Calculated properties

Q: What does PBE give for rhombohedral RuIrSi4 (R-3m) (cell parameters taken from RuCoSi4)?
A: The average nearest-neighbor distance is 2.391 angstrom and the average of the 8 shortest interatomic distances from the Ir site is 2.412 angstrom.

Task: estimate the PBEsol result for PtPdSi2 (Pmc21) (+3% biaxial strain in the (001) plane, other dimensions held).
Answer: average nearest-neighbor distance 2.444 angstrom, shortest center-to-vertex distance in the Pt coordination polyhedron 2.428 angstrom and maximum first-shell bond length around platinum 3.010 angstrom

Task: estimate the PBE result for a nanosheet of NbSSe (+0.75% in-plane uniaxial strain perpendicular to the shortest lattice vector).
Answer: average nearest-neighbor distance 2.526 angstrom, height difference Δz between the highest and lowest atoms 3.227 angstrom, shortest center-to-vertex distance in the Nb coordination polyhedron 2.477 angstrom, maximum first-shell bond length around niobium 2.630 angstrom and transverse in-plane strain ε_trans -0.262 %

Task: estimate the PBEsol result for InBGaAl2As5 (R3m) (on the lattice of InBGaAl2P5).
Answer: average nearest-neighbor distance 2.278 angstrom and mean first-shell distance at the As site 2.336 angstrom

Q: What does PBEsol give for monoclinic GeSi3O8 (C2) (cell parameters taken from SnSi3O8)?
A: The average nearest-neighbor distance is 1.633 angstrom and the average of the 4 shortest interatomic distances from the Ge site is 1.742 angstrom.

Q: What does PBEsol give for tetragonal Co4Hf4Si7 (I4/mmm) (+2% uniaxial deformation along [001], cell otherwise fixed)?
A: The average nearest-neighbor distance is 2.458 angstrom, the shortest center-to-vertex distance in the Hf coordination polyhedron is 2.682 angstrom and the maximum first-shell bond length around hafnium is 3.505 angstrom.

Task: estimate the PBE+D3(BJ) result for monoclinic TiPtSe4 (P2/m) (cell parameters taken from TiPtS4).
Answer: average nearest-neighbor distance 2.499 angstrom and average of the 3 shortest interatomic distances from the Se site 2.509 angstrom

Task: estimate the LDA result for a nanosheet of SnGeSSe (+1% in-plane biaxial strain).
Answer: average nearest-neighbor distance 2.521 angstrom, height difference Δz between the highest and lowest atoms 2.614 angstrom, shortest center-to-vertex distance in the Sn coordination polyhedron 2.541 angstrom and maximum first-shell bond length around tin 2.781 angstrom

Q: What does PBE+D3(BJ) give for 1T-hafnium disulfide ((0001) in-plane biaxial strain of +1.6%, no out-of-plane cell relaxation)?
A: The average nearest-neighbor distance is 2.549 angstrom, the shortest center-to-vertex distance in the Hf coordination polyhedron is 2.549 angstrom and the maximum first-shell bond length around hafnium is 2.549 angstrom.

Q: What does PBEsol give for NbV2MoS6 (R3) (+1.5% biaxial strain in the (0001) plane, other dimensions held)?
A: The average nearest-neighbor distance is 2.380 angstrom, the shortest center-to-vertex distance in the Nb coordination polyhedron is 2.431 angstrom and the maximum first-shell bond length around niobium is 2.481 angstrom.

Task: estimate the PBE result for a nanosheet of niobium ditelluride.
Answer: average nearest-neighbor distance 2.814 angstrom, height difference Δz between the highest and lowest atoms 3.715 angstrom, a-axis length 3.661 angstrom and average of the 6 shortest interatomic distances from the Nb site 2.814 angstrom

Q: What does PBE give for Al2PSb (R3m) (-3% uniaxial strain along [0001], other dimensions held)?
A: The average nearest-neighbor distance is 2.441 angstrom, the shortest center-to-vertex distance in the Sb coordination polyhedron is 2.587 angstrom and the maximum first-shell bond length around antimony is 2.629 angstrom.

Task: estimate the PBE+D3(BJ) result for 1T-titanium diselenide (P-3m1) ((0001) in-plane biaxial strain of +1.5%, no out-of-plane cell relaxation).
Answer: average nearest-neighbor distance 2.553 angstrom, shortest center-to-vertex distance in the Ti coordination polyhedron 2.553 angstrom and maximum first-shell bond length around titanium 2.553 angstrom

Q: What does PBE give for orthorhombic TiVCo2Si2 (Pmn2_1) ((001) in-plane biaxial strain of +1.5%, no out-of-plane cell relaxation)?
A: The average nearest-neighbor distance is 2.382 angstrom, the shortest center-to-vertex distance in the V coordination polyhedron is 2.576 angstrom and the maximum first-shell bond length around vanadium is 2.891 angstrom.

Q: What does PBE give for a nanosheet of BiTaTe2Se2?
A: The average nearest-neighbor distance is 2.697 angstrom, the height difference Δz between the highest and lowest atoms is 3.639 angstrom, the a-axis length is 3.879 angstrom, the cell parameter along the b axis is 7.011 angstrom and the average of the 2 shortest interatomic distances from the Te site is 2.857 angstrom.

Q: What does PBE give for KAuS5 (Ibam) (+2.4% shear strain between [010] and [001])?
A: The average nearest-neighbor distance is 2.300 angstrom, the shortest center-to-vertex distance in the Au coordination polyhedron is 2.320 angstrom and the maximum first-shell bond length around gold is 2.320 angstrom.

Q: What does PBE give for orthorhombic Pb3SnS2Se2 (Pmmm) (-3% uniaxial deformation along [100], cell otherwise fixed)?
A: The average nearest-neighbor distance is 2.987 angstrom, the shortest center-to-vertex distance in the Pb coordination polyhedron is 2.992 angstrom and the maximum first-shell bond length around lead is 3.038 angstrom.

Task: estimate the PBE result for monoclinic PbPSe3 (P2_1/c) (cell parameters taken from SnPSe3).
Answer: average nearest-neighbor distance 2.398 angstrom and average of the 5 shortest interatomic distances from the Pb site 3.184 angstrom

Task: estimate the r2SCAN result for stannite Cu2CoSiS4 ((001) in-plane biaxial strain of +1.6%, no out-of-plane cell relaxation).
Answer: average nearest-neighbor distance 2.222 angstrom, shortest center-to-vertex distance in the S coordination polyhedron 2.169 angstrom and maximum first-shell bond length around sulfur 2.334 angstrom

Q: What does PBE give for a sheet of WS2?
A: The average nearest-neighbor distance is 2.434 angstrom, the height difference Δz between the highest and lowest atoms is 3.157 angstrom, the a-axis length is 3.209 angstrom and the average of the 6 shortest interatomic distances from the W site is 2.434 angstrom.

Task: estimate the PBEsol result for V2Si3C5 (P3m1) (on the lattice of W2Si3C5).
Answer: average nearest-neighbor distance 1.917 angstrom and average of the 4 shortest interatomic distances from the V site 1.994 angstrom

Task: estimate the PBEsol result for orthorhombic KLaTi2O6 (Amm2) ((001) in-plane biaxial strain of +1%, no out-of-plane cell relaxation).
Answer: average nearest-neighbor distance 2.072 angstrom, shortest center-to-vertex distance in the La coordination polyhedron 2.614 angstrom and maximum first-shell bond length around lanthanum 2.859 angstrom

Q: What does PBE give for tetragonal Hf2SeSF4 (P4/mmm) (shear strain of +3.6% between the [001] and [110] directions)?
A: The average nearest-neighbor distance is 2.178 angstrom, the shortest center-to-vertex distance in the S coordination polyhedron is 2.418 angstrom and the maximum first-shell bond length around sulfur is 2.424 angstrom.

Q: What does PBEsol give for Ti3Mo3Al4 (Amm2) (+3.38% shear strain between [001] and [100])?
A: The average nearest-neighbor distance is 2.530 angstrom, the shortest center-to-vertex distance in the Ti coordination polyhedron is 2.531 angstrom and the maximum first-shell bond length around titanium is 3.345 angstrom.